Calculated properties

* 180° wall with an (100) wall plane in the polar o-phase (Pca2_1) of HfO2, with the tetragonal pattern kept and the polar layers shifted by half a cell, at -3% biaxial strain across the polar axis: PBEsol (remark: not checked against measurements) wall energy 593.3 mJ/m², barrier for the whole wall to move one step (with oxygen staying in its cation tetrahedron) 17.5 mJ/m², change in polarization across the wall (with oxygen staying in its cation tetrahedron) 127.2 μC/cm²